substitutional N on the O site in amorphous Ga-Zn-O (Ga:Zn = 1:2), charge 0, with N bonded to Ga at 1.94 Å, Ga at 1.96 Å, Zn at 2.02 Å, Zn at 2.19 Å
functional: r2SCAN meta-GGA
remark: a learned potential made the glass
Bader charge of that N: -1.26 e